DFT results

Within DFT-r2SCAN, the Σ5 (310)[001] symmetric tilt grain boundary in fcc Cu (pulled along its normal at 0 K with the lateral lattice held, 40-site bicrystal 3.6 Å across at its narrowest with boundaries 12 Å apart) (remark: not checked against measurements) is found to have a change in the ideal tensile strength from the perfect crystal's (that being pulled the same way in its smallest cell) of -27.0 %.
Within DFT-PBEsol, the Σ5 (310)[001] symmetric tilt grain boundary in bcc Mo (pulled along its normal at 0 K with the lateral lattice held, 26-site bicrystal 3.2 Å across at its narrowest with boundaries 13 Å apart) (remark: not checked against measurements) is found to have a change in the ideal tensile strength from the perfect crystal's (that being pulled the same way in its smallest cell) of -17.3 %.